rhombohedral β-CCuNS, Co_Cu, dopant: Co, 12.5% by r2SCAN meta-GGA => net spin moment of the cell 1.998 μB, largest spin moment on one atom 1.779 μB
UCaO4 (space group R-3m), neutral F interstitial, 24-atom cell by optB86b-vdW+U => net spin moment of the cell 1.001 μB, largest spin moment on one atom 0.179 μB